{"compound": "β-Si₃N₄(0001) surface terminated with 6.0 NH₂ and 6.0 NH per nm²", "system": "band of the bend of NH bonded to two Si (the highest in wavenumber of 3 such; one mode per cell) at the reacting site before the step N-HfCl3* + NH3 → N-HfCl2(NH2)* + HCl (earlier: HfCl4 binds at N-H and loses Cl as HCl), 1.5 nm² surface cell", "method": "PBEsol", "remark": "not checked against measurements", "infrared intensity per cell for polarization perpendicular to the surface [km/mol]": 6.7}
{"compound": "a-InGaZnO₄ surface at a coverage of 6.9 OH/nm²", "system": "band of the O-H stretch of hydrogen-bonded OH bonded to Mo (one mode per cell) at the reacting site after the step O-MoO2Cl* + H2O → O-MoO2(OH)* + HCl (earlier: MoO2Cl2 binds at O-H and loses Cl as HCl), 1.2 nm² surface cell", "method": "PBEsol", "remark": "not checked against measurements; one small patch, and a learned potential made the glass; the product may have lower forms", "infrared intensity per cell for polarization perpendicular to the surface [km/mol]": 62}